Calculated properties

Within PET-OMat-S (machine-learned potential), Ba8Te3SeH8 [C2/m, No. 12] is found to have a bulk modulus of 30 GPa.
the rhenium molybdenum phosphide ReMoP2 [P63/mmc, No. 194] was studied in DFT-HSE06, where its bulk modulus equals 265 GPa.
Within DFT-HSE06, the barium bismuth oxide Ba4BiO6 [R-3c, No. 167] is found to have a bulk modulus of 76 GPa.
Within MACE-MPA-0 (machine-learned potential), the Fe-Co-Pd compound FeCo3Pd3 [R3m, No. 160] is found to have a bulk modulus of 170 GPa.
Ba4Zr3O10 [I4/mmm] was studied in SevenNet-l3i5+D3(BJ) (machine-learned potential), where its bulk modulus equals 132 GPa.
HfCuSiP [P4/nmm, No. 129] was studied in GAM, where its bulk modulus equals 163 GPa.
Within optB88-vdW, B2 RhGa [Pm-3m, No. 221] is found to have a bulk modulus of 163 GPa.
Within SevenNet-0 (machine-learned potential), the sodium gold telluride Na3AuTe2 [I4132, No. 214] is found to have a bulk modulus of 13 GPa.
Within MACE-MPA-0 (machine-learned potential), the barium gold zinc silicide BaAuZn2Si [I4mm, No. 107] is found to have a bulk modulus of 63 GPa.
Within MACE-MPA-0 (machine-learned potential), the tantalum tungsten nitride TaWN [P4/nmm, No. 129] is found to have a bulk modulus of 317 GPa.
Within DFT-PBEsol, the tin silicide SnSi5 [R32, No. 155] (on the lattice of GeSi5) is found to have a bulk modulus of 105 GPa.
HfZr3Co4Fe4In4 [P-43m, No. 215] was studied in DFT-PBEsol, where its bulk modulus equals 176 GPa.
AgAuZnSiTe4 [I-4, No. 82] was studied in AM05, where its bulk modulus equals 51 GPa.
the sodium cobalt nickel oxide Na2CoNiO4 [C2/m, No. 12] was studied in MACE-MPA-0 (machine-learned potential), where its bulk modulus equals 107 GPa.
Ac2HfN2S2 [I4/mmm, No. 139] was studied in SevenNet-l3i5+D3(BJ) (machine-learned potential), where its bulk modulus equals 138 GPa.
the Sr-Ni-Ag compound Sr2NiAg [P63/mmc, No. 194] was studied in DFT-PBEsol, where its bulk modulus equals 25 GPa.
Within HSEsol, the platinum lead germanide Pt5PbGe [P4/mmm, No. 123] is found to have a bulk modulus of 219 GPa.
the hafnium chromium nitride HfCrN [P4/nmm, No. 129] was studied in DFT-HSE06, where its bulk modulus equals 270 GPa.
Within vdW-DF3-opt1, the scandium bismuth oxide ScBiO4 [Cmmm, No. 65] is found to have a bulk modulus of 158 GPa.
Within MACE-MPA-0 (machine-learned potential), Ce2HfN2S2 [I4/mmm, No. 139] is found to have a bulk modulus of 100 GPa.
Within DFT (LDA), NaAlSe2 [P-3m1] is found to have a bulk modulus of 55 GPa.
Within EAM (force field), the W-Pt-Ag compound WPt4Ag3 [I4/mmm, No. 139] is found to have a bulk modulus of 169 GPa.
Within DFT-HSE06, the lanthanum platinum lead silicide LaPtPb2Si [I4mm, No. 107] is found to have a bulk modulus of 79 GPa.
the Rh-Al-Sn compound Rh2Al2Sn [P-3m1, No. 164] (on the lattice of Rh2In2Sn) was studied in PET-OMAD-S (machine-learned potential), where its bulk modulus equals 79 GPa.
Within DFT-PBEsol, ZnSiN2 [R3m, No. 160] is found to have a bulk modulus of 185 GPa.
the Ba-Ag-Al compound Ba2AgAl [R3m, No. 160] was studied in MACE-MPA-0 (machine-learned potential), where its bulk modulus equals 14 GPa.
the Mn-Ni compound MnNi5 [C2/m, No. 12] was studied in MACE-MPA-0 (machine-learned potential), where its bulk modulus equals 178 GPa.
Within PET-OMAD-S (machine-learned potential), the indium aluminum selenide InAlSe2 [Cm, No. 8] is found to have a bulk modulus of 23 GPa.
Within MACE-MPA-0 (machine-learned potential), the yttrium nickel selenide Y5NiSe4 [I4/m, No. 87] is found to have a bulk modulus of 64 GPa.
the Ti-Ru-Mg compound Ti3Ru2Mg3 [P-62m, No. 189] was studied in MACE-MPA-0 (machine-learned potential), where its bulk modulus equals 96 GPa.
Within DFT-PBEsol, Ag2ZnGeS2Se2 [Fmm2, No. 42] is found to have a bulk modulus of 64 GPa.
Within DFT-PBEsol, the Na-Cu-Ca-Bi compound Na2Cu2CaBi2 [R-3m, No. 166] is found to have a bulk modulus of 36 GPa.